{"compound": "cobalt nickel silicide (CoNi3Si8)", "space_group": "Pm-3m", "system": "As_Si, 12.5% As", "method": "r²SCAN", "mean density of states in a window of roughly ±0.4 eV centred on EF [states/eV per atom]": 0.250}